B20CaMo4Sn3Zr8(0001) slab (R-3m, rhombohedral)
functional: the study of adsorption in HSE06+D4 (starting from r²SCAN's structures)
ΔE_ads of H (HSE06-D4): 0.47 eV
HSE06-D4 adsorption energy of CO: -0.57 eV
ΔΔE_ads(H − CO) with the D4-corrected HSE06 hybrid functional: 1.03 eV

C3Nb2Sc(01-12) slab (P-3m1, trigonal)
functional: the study of adsorption in HSE06+D4 (starting from r²SCAN's structures)
ΔE_ads of H (HSE06-D4): -0.86 eV

As15Pd5Pt3Si(01-12) slab (R3, rhombohedral), slab: large
functional: the study of adsorption in HSE06+D4 (starting from r²SCAN's structures)
remark: on one of two sides that nearly tie
ΔE_ads of H (HSE06-D4): -0.29 eV
ΔE_ads of S (HSE06-D4): -0.08 eV
E_ads(H) − E_ads(S) (HSE06+D4): -0.21 eV

O9Si2Sr6Te(3 3 1) slab (Fm-3m, cubic)
functional: the study of adsorption in HSE06+D4 (starting from r²SCAN's structures)
ΔE_ads of H (HSE06-D4): -1.39 eV

SrCaZn2O4 (P21/m), (101) surface
functional: the study of adsorption in HSE06+D4 (starting from r²SCAN's structures)
ΔE_ads of H (HSE06-D4): 0.35 eV

AgCaInTl(1 0 0) slab (P2_1/m, monoclinic)
functional: the study of adsorption in HSE06+D4 (starting from r²SCAN's structures)
ΔE_ads of H (HSE06-D4): -0.19 eV
HSE06-D4 adsorption energy of CO: -0.83 eV
ΔΔE_ads(H − CO) with the D4-corrected HSE06 hybrid functional: 0.64 eV